Crystal & Space group & Functional & Remark & ω_max(Γ) [1/cm] \\
\hline
Co5Pt4 & I4/mmm & MEAM (force field) & without LO-TO splitting & 221 \\
WPt3Cu2 & P4/mmm & EAM (force field) & doubtful: it relaxed to a cell whose proportions differ from the given one's by over 8%; without LO-TO splitting & 221 \\
CaPd2Au4 & I4/mmm & PET-MAD-S 1.6 (machine-learned potential) & without LO-TO splitting & 213 \\
RhGaO4 & I4_1md & DFT (PBEsol) & without LO-TO splitting & 737 \\
Au2Cu3In & P-62m & DFT (PBEsol) & without LO-TO splitting & 210 \\
Mo3Co3Al2 & R32 & DFT (PBEsol) & without LO-TO splitting & 337 \\
Ta2NiGe & P2_1/m & DFT (PBEsol) & without LO-TO splitting & 316 \\
Ba3Pd2Ag7 & R-3m & PET-MAD-S 1.6 (machine-learned potential) & without LO-TO splitting & 183 \\